First-principles data

1. Sr2VGeO6 (No. 225), +2.25% shear strain between [001] and [110]: GGA-PBEsol DOS within ~0.2 eV of EF 0.424 states/eV per atom, spin polarization near EF 100 %, largest single-site spin moment (m_max) 0.966 μB, E_strained − E_unstrained 2.228 meV atom⁻¹, shearing stress 2.849 GPa
2. LaOH (No. 216): LDA (VWN) conduction-band effective mass 0.92 m_e
3. SbGaN2 (No. 166): RPA@r²SCAN formation energy 0.58 eV atom⁻¹
4. Ni2SiGe (Fm-3m), at 8 GPa: r²SCAN lattice constant a 5.657 Å, ρ_calc 8.002 g/cc, mean nearest-neighbour (NN) spacing 2.450 Å, shortest center-to-vertex distance in the Si coordination polyhedron 2.450 Å, distance from silicon to the furthest atom in its first coordination sphere 2.450 Å, ΔV/V -4.127 %